Computed values

tetragonal Pt3Al [P4/mbm], tantalum substitutional on platinum (site 3 of 3), 1 in every 24 substituted by GGA-PBEsol (remark: doubtful: a label or description may not fit the structure that was computed) -> substitution energy -0.93 eV
orthorhombic AgTaS3 [Cmcm], platinum substitutional on silver, 1 in every 6 substituted by r2SCAN+SOC (remark: doubtful: it includes the strain energy of another functional's geometry) -> substitution energy 1.21 eV